DFT results

Calculations on Ge₂N₂O (Imm2, #44) ((100) in-plane biaxial strain of -1%) with r²SCAN+rVV10 yield an electron effective mass m* of 0.32 m_0.